Computed values

Compound & Space group & Case & Method & Remark & Result \\
\hline
CCH₂CH₂CCCH₂CHC on Ir(211) & - & - & rev-vdW-DF2 & - & net Bader charge on the adsorbate -0.77 e; work function change on adsorption (one adsorbate per 1.09 nm²) -1.11 eV; highest harmonic wavenumber of the adsorbate 3039 cm-1 \\
polar orthorhombic (Pca21) Hf0.5Zr0.5O2 with Ga on 6.25% of the cation sites and compensating vacancies on 1.56% of the O sites & - & clamped to the polar phase's (111) plane at 0% biaxial strain, in its own lowest orientation, one quasi-random Hf15Zr15Ga2O63 cell & HSE06 on r²SCAN+rVV10 geometries & not checked against measurements & energy relative to the polar Pca21 film 0.0 meV per formula unit \\
5-layer stack of WS2 in AbA CaC AbA BcB CaC stacking & - & stacking notation starts at the bottom, capitals mark anions & HSE06 on r²SCAN+rVV10 geometries & not checked against measurements & valence band maximum relative to the vacuum above (at Γ) -5.602 eV; share of the valence band maximum on layer 1 from the bottom 2 %; share of the valence band maximum on layer 2 from the bottom 13 %; share of the valence band maximum on layer 3 from the bottom 32 %; share of the valence band maximum on layer 4 from the bottom 39 %; share of the valence band maximum on layer 5 from the bottom 13 % \\
CH₂C(C)C* dissociation to CHC(C)C* + H* at the (111) surface of nickel & - & - & optB88-vdW//rev-vdW-DF2 & the same calculation in rev-vdW-DF2 missed its lab check & activation barrier from the adsorbed reactant 1.09 eV \\
amorphous Si2N2O & - & one Ar atom & transition-state theory on PBE0-D3(BJ) on r²SCAN+rVV10 geometries & not checked against measurements; a learned potential made the glass; uncertain by an order of magnitude or more; a real film may be far more permeable & log10 of the permeability in mol/(m s Pa) (dilute gas, 25 °C, median over 5 cells) -95.5; log10 of the permeability in mol/(m s Pa) (dilute gas, 200 °C, median over 5 cells) -65.6; log10 of the permeability in mol/(m s Pa) (dilute gas, 400 °C, median over 5 cells) -50.4; log10 of the permeability in mol/(m s Pa) (dilute gas, 900 °C, median over 5 cells) -35.1 \\
fluorine substituting for oxygen in amorphous InGaZnO₄ with a low density of 5.24 g/cm³ & - & on O site, pre-defect bond distances to Zn/In/In = 2.00/2.04/2.05 Å, E_C − E_F = 0, w.r.t. ½F₂ and ½O₂ & hybrid DFT (HSE06) & a learned potential made the glass; not checked against measurements; one site in one model & formation energy (charge +1) -1.07 eV; formation energy (charge -1) -0.08 eV \\
OH-terminated amorphous SiO₂ (4.1 OH nm⁻²) & - & reaction C6H15OSi* + H* → C6H16OSi at a full inhibitor layer of butyl(dimethylamino)dimethylsilane (bound by SiMe2(nBu)(NMe2) + H* → SiC6H15* + C2H7N; 2.1 per nm²), 1.45 nm² surface unit cell & transition-state theory on optB88-vdW//r²SCAN+rVV10 & r2SCAN+rVV10 missed its lab check on layers' densities and losses; one patch of a glass that a learned potential made; the slab has a lower form; with estimated vibrations & Arrhenius activation energy of desorption of the gaseous product (250 °C) 1.21 eV; log10 of the rate constant of desorption of the gaseous product in s⁻¹ (250 °C) 6.3 \\
gas-phase reaction RuCpEt(CO)2 + NH3 → RuCp(NH2)(CO)2 + C2H6 & - & - & transition-state theory on PBE0-D3(BJ) & not checked against measurements; the barrier from the reactants' complex may be much higher & log10 of the rate per molecule in s⁻¹ under 100 Pa of the co-reactant (200 °C) -22.7; log10 of the rate per molecule in s⁻¹ under 100 Pa of the co-reactant (300 °C) -18.3; log10 of the rate per molecule in s⁻¹ under 100 Pa of the co-reactant (400 °C) -15.1 \\
Al₂IrLi & Fm-3m, cubic & - & DFT (r2SCAN) & not checked against measurements & ballistic conductance per area (across the (001) plane) 0.892 ×10¹⁵ S/m²; ballistic conductance per area (across the (110) plane) 0.883 ×10¹⁵ S/m²; ballistic conductance per area (across the (111) plane) 0.872 ×10¹⁵ S/m²; ballistic conductance per area (mean over all planes) 0.887 ×10¹⁵ S/m² \\
amorphous multicomponent oxide with In, Ga and Zn cations in a mole ratio of 2:2:1 & - & Zn atom (bonded to 4 O; 3.87 Å from the defect) at interstitial H (charge +1; as a hydroxyl; nearest metals Ga at 2.3 Å, Ga at 2.5 Å, Ga at 2.6 Å, In at 2.7 Å and In at 3.5 Å) & HSE06 on r²SCAN geometries & such values missed their lab check; a learned potential made the glass; includes a lasting rearrangement of the glass & quadrupole coupling C_Q of ⁶⁷Zn 27.2 MHz \\
substrate-free Hf₀.₅Zr₀.₅O₂ film 2 cation layers thick, cut parallel to the (001) plane of the tetragonal P42/nmc crystal & - & cations ordered in alternating Hf and Zr planes, 2 H₂O added to each face of the 26 Å² surface cell, Miller indices for a 3.6 × 3.6 × 5.2 Å cell & r²SCAN on r²SCAN+rVV10 geometries & not checked against measurements; the film left that phase as it relaxed, and what it became depends on the search; sensitive to the arrangement of H & magnitude of the difference between its faces' vacuum levels 0.01 eV \\
gas-phase reaction Al(SiH3)Cl2 → Al(SiH3)Cl + Cl & - & - & a collision-limit estimate on PBE0-D3(BJ) & not checked against measurements & log10 of an upper bound on the high-pressure rate constant in s⁻¹ (200 °C) -34.6; log10 of an upper bound on the high-pressure rate constant in s⁻¹ (300 °C) -25.5; log10 of an upper bound on the high-pressure rate constant in s⁻¹ (400 °C) -19.1 \\
the gas-phase abstraction GeH4 + OH → GeH3 + H2O & - & - & ωB97X-D3(BJ) & - & reaction entropy at 298 K and 1 bar 17.7 J/(mol K); zero-point contribution to the reaction enthalpy 8.1 kJ/mol \\
(21-31) twin boundary in hcp ruthenium & - & - & RPBE & not checked against measurements & work of separation 4.26 J/m² \\
reaction MoHCp(CO)3* → MoH(cyclo[CCHCHCHCH])(CO)3* + H* on Mo(110) & - & - & harmonic transition-state theory on optB88-vdW//rev-vdW-DF2 & the same calculation in rev-vdW-DF2 missed its lab check on barriers; a much lower path may exist; it probably has a faster way to split & log10 of the forward rate constant in s⁻¹ (200 °C) -3.4; log10 of the forward rate constant in s⁻¹ (300 °C) -0.3; log10 of the forward rate constant in s⁻¹ (400 °C) 1.8; log10 of the backward rate constant in s⁻¹ (300 °C, per site at unit coverages) -2.8; log10 of the reaction probability per collision from the gas (300 °C) 0.0 \\
the second transition state in the aqueous cleavage of the Si-O bond of Si(OH)-O at a corner of the cage Si4O6, whose other corners bear H (a cluster model of SiO2) by HF2⁻ & - & 3 further explicit waters, etchant at 1 mol/L, associative path; at this point: Si-O breaks & ωB97M-V/SMD//B3LYP-D4 & - & Si-O Wiberg bond order (bond to the leaving group) 0.25; intrinsic atomic orbital charge on the central Si 1.94 e; intrinsic atomic orbital charge on the leaving O -1.05 e \\